{"compound": "Li+Ti co-substituted GaN in the zinc blende structure (cation site fractions: Li 8.33%, Ti 16.7%)", "system": "σ = 0, single SQS configuration, Ga36Ti8Li4N48", "method": "r²SCAN+rVV10", "effective coordination number of N": 3.9, "mean bond length of N [Å]": 1.945}
{"compound": "planar-constrained hexagonal h-AlN with 8.33% of the cations replaced by B and 8.33% by Gd", "system": "σ = 0, single SQS configuration, Al40B4Gd4N48", "method": "r²SCAN+rVV10", "effective coordination number of N": 3.4, "mean bond length of N [Å]": 1.858}